We ran HSE06 hybrid DFT on C on O's site with added H near the interface of amorphous Al2O3 on β-Ga2O3(-201) (0.8 Å into the β-Ga2O3 from interface 1) (remark: one site in one model; a metastable level; the passivant doesn't stay bonded at the defect; includes a wider rearrangement of the stack; this method missed its lab check) and found that its transition level above valence band of β-Ga2O3 (+4/+3) is 2.09 eV and its transition level above valence band of β-Ga2O3 (+3/+2) is 3.87 eV.